compound  case  method  remark  thermodynamic threshold (T = 0 K) [eV]
gas-phase dissociative electron attachment e⁻ + Mo(Me-amd) → Mo⁻ + Me-amd  Me-amd: N,N'-dimethylacetamidinato  r2SCAN-D4//ωB97X-D3(BJ)  not checked against measurements  2.16